DFT results

rev-vdW-DF2 predicts that a WSSe homobilayer with atomic sequence Se-W-S-S-W-Se from the bottom, on the sliding pathway from AbA BcB to AbA CaC (1 GPa out-of-plane compression, bottom-to-top site notation, anions capitalized) (remark: not checked against measurements; sensitive to the choice of valence shells) has a sliding activation barrier E_a of 23.09 meV per unit cell, an area-normalized sliding barrier of 2.549 meV Å⁻² and a critical shear stress for interlayer sliding of 690 MPa.